First-principles data

Formula  Space group  System  Functional  Result
Be12Fe  I4/mmm  neutral iron antisite on the beryllium site (12-fold site), 52-atom cell  r2SCAN  density of states N(E) averaged over approximately E_F ± 0.4 eV 0.220 states/eV per atom; near-E_F spin polarization -31.99 %; total spin moment m_s of the cell 7.594 μB; largest single-site spin moment (m_max) 2.367 μB
MgTiIrRh  F-43m  neutral vacant iridium site, 32-atom cell  r²SCAN+SOC  density of states N(E) averaged over approximately E_F ± 0.4 eV 0.316 states/eV per atom
KPtF6  R-3m  -  OFR2  density of states N(E) averaged over approximately E_F ± 0.4 eV 0.907 states/eV per atom
TiSi  C2/c  -  LAK  density of states N(E) averaged over approximately E_F ± 0.4 eV 0.421 states/eV per atom
Ti2MnFe  Fm-3m  neutral iron antisite on the manganese site, 32-atom cell  optPBE-vdW  density of states N(E) averaged over approximately E_F ± 0.4 eV 0.823 states/eV per atom; near-E_F spin polarization -16.87 %; total spin moment m_s of the cell 1.989 μB; largest single-site spin moment (m_max) 0.285 μB
Sr2Ni4Ga3Sn  C222  aluminum substituting for gallium (4-fold site), 1 in 9  r2SCAN  density of states N(E) averaged over approximately E_F ± 0.4 eV 0.577 states/eV per atom
GeSiCSn  Pm  -  v2-sregTM  density of states N(E) averaged over approximately E_F ± 0.4 eV 0.153 states/eV per atom
AuSnSb  P2_13  selenium substituting for antimony, 1 in 8  rMS-RPBEl  density of states N(E) averaged over approximately E_F ± 0.4 eV 0.370 states/eV per atom
CaZn  P6_3/mmc  lithium substituting for zinc (site 2 of 2), 1 in 16  PBEsol  density of states N(E) averaged over approximately E_F ± 0.4 eV 0.760 states/eV per atom
NiHg4  Im-3m  neutral Ni vacancy, 25-atom cell  HISS  density of states N(E) averaged over approximately E_F ± 0.4 eV 0.292 states/eV per atom
BaLaO  P4/nmm  strontium substituting for lanthanum, 1 in 8  HSE06  density of states N(E) averaged over approximately E_F ± 0.4 eV 0.794 states/eV per atom
Cu2Ge  P4/nmm  neutral Ge interstitial, 24-atom cell  r2SCAN  density of states N(E) averaged over approximately E_F ± 0.4 eV 0.282 states/eV per atom
V15Mn  Cmmm  Ta substituting for V (site 1 of 7), 1 in 30  r2SCAN  density of states N(E) averaged over approximately E_F ± 0.4 eV 1.412 states/eV per atom
L12 MnNi3  Pm-3m  Li substituting for Mn, 1 in 8  r2SCAN  density of states N(E) averaged over approximately E_F ± 0.4 eV 0.695 states/eV per atom; near-E_F spin polarization -33.25 %; total spin moment m_s of the cell 40.1 μB; largest single-site spin moment (m_max) 3.646 μB
Ni5Al3  Cmmm  gold substituting for nickel (next to 6 Al and 6 Ni), 1 in 20  HSE06  density of states N(E) averaged over approximately E_F ± 0.4 eV 0.317 states/eV per atom
Zr4InC2Se  P-6m2  neutral vacant indium site, 32-atom cell  LDA  density of states N(E) averaged over approximately E_F ± 0.4 eV 0.362 states/eV per atom